1. rhombohedral Pd6Sr2Si (space group R-3m, #166), (20-25) facet: DFT (r2SCAN) surface energy γ 1.23 J/m^2
2. orthorhombic PdCo (space group Cmcm, #63), (010) facet: RPBE surface energy γ 1.35 J/m^2
3. tetragonal In2TlHgP4 (space group I-42m, #121), (100) facet: r²SCAN+rVV10 surface energy γ 0.48 J/m^2
4. tetragonal TiCd14Te16 (space group P-42m, #111), (104) facet: DFT (r2SCAN) (remark: may be polar) surface energy γ 0.32 J/m^2
5. Pa3P4 (space group I-43d), (211) surface: DFT (r2SCAN) surface energy γ 1.35 J/m^2
6. orthorhombic SrRb2F4 (space group Pbam, #55), (130) facet: r²SCAN+rVV10 (remark: perhaps lowered by a distortion) surface energy γ 0.41 J/m^2
7. orthorhombic W2ScB4 (space group Immm, #71), (110) facet: DFT (r2SCAN) surface energy γ 2.75 J/m^2
8. rhombohedral Ga4PtKGe2 (space group R-3m, #166), (10-14) facet: r²SCAN+rVV10 surface energy γ 0.77 J/m^2
9. orthorhombic Ta3TiS6 (space group Cmcm, #63), (010) facet: r²SCAN+rVV10 surface energy γ 1.33 J/m^2
10. tetragonal NbCr2O6 (space group P4_2/mnm, #136), (101) facet: DFT (r2SCAN) surface energy γ 1.25 J/m^2
11. monoclinic Hf2N3H2 (space group C2/m, #12), (010) facet: r²SCAN+D4 surface energy γ 0.97 J/m^2
12. monoclinic Ra2P2S6 (space group P2_1/c, #14), (101) facet: r²SCAN+rVV10 surface energy γ 0.38 J/m^2